Computed values

We ran HSE06 on Au3Rh (space group Pm-3m) and found that its mean Fermi velocity is 5.300 10⁵ m/s.
When TiTaS₃Se (space group P3m1) is calculated with LDA, the volume is 18.3 Å³ per atom.
When Zr₂CrAu (space group Fm3̄m) is calculated with HSE06, the theoretical band gap is 0.00 eV.
When Y₃GaO₆ (space group R3) is calculated with r²SCAN, the transverse speed of sound in a polycrystal is 3.443 km/s and the elastic Debye temperature is 486.6 K.
When InGaZnO₄ (space group R3m) (at a pressure of 4 GPa) is calculated with HSE06, the theoretical band gap is 3.06 eV. When InGaZnO4 (phase not stated) at ambient pressure is measured, the band gap is 3.4 eV.
When Ba₂AlAu (space group Amm2) (cell parameters taken from Ba₂MgAu) is calculated with HSE06, the theoretical band gap is 0.00 eV.
When half-Heusler TiPtGe (space group F-43m) (-1.5% biaxial strain in the (110) plane) is calculated with mBEEF, the energy relative to the unstrained cell is 5.384 meV/atom and the mean in-plane stress, positive in tension is -3.777 GPa.
When CdAlAsS (space group R3m) is calculated with r²SCAN, the hole mass (harmonic mean over directions) is 0.290 m_e.